DFT results

Ca2MgS3 (Immm)
functional: r2SCAN
formation energy: -2.16 eV/atom

Ta3NbW2Ag2 (Pmm2), on the lattice of Ta3NbW2Ru2
functional: r2SCAN
mean distance to the nearest neighbour: 2.733 Å
mean distance from the Ag site to its 8 nearest neighbours: 2.828 Å